Computed values

Within optB86b-vdW, ScInN2 (R-3m, #166) is found to have a lowest zone-centre optic mode frequency (negative when imaginary) of 133.2 cm^-1.
Within DFT-PBEsol, Ti3NbAl4 (Pm) is found to have a lowest zone-centre optic mode frequency (negative when imaginary) of 147.9 cm^-1.
BiBr3 (C2/m) was studied in rVV10, where its lowest zone-centre optic mode frequency (negative when imaginary) equals 33.29 cm^-1.
Within DFT-r2SCAN, In3Al2P4N (Imm2) is found to have a lowest zone-centre optic mode frequency (negative when imaginary) of 56.79 cm^-1.
Within DFT-r2SCAN, NiIn2 (I4/mcm) is found to have a lowest zone-centre optic mode frequency (negative when imaginary) of 65.81 cm^-1.
Within DFT-HSE06, brookite (titanium(IV) oxide) is found to have a lowest zone-centre optic mode frequency (negative when imaginary) of 123.8 cm^-1.
SrLa2S2F4 (I4/mmm, #139) (+0.5% (001) biaxial strain) was studied in PET-MAD-S 1.6 (machine-learned potential), where its lowest zone-centre optic mode frequency (negative when imaginary) equals 68.28 cm^-1.
Within DFT-HSE06, HfZr3Ni2 (P4mm) is found to have a lowest zone-centre optic mode frequency (negative when imaginary) of 50.04 cm^-1.